First-principles data

compound; system; method; remark; computed electronic band gap (counting any defect levels) [eV]
tetragonal P42/nmc HfO2 co-doped with Sc on 3.12% of cation sites and F on 1.56% of anion sites; stress-free, one quasi-random Hf31ScO63F cell; HSE; "not checked against measurements; the tetragonal cell is distorted, and is tetragonal only on average"; 6.25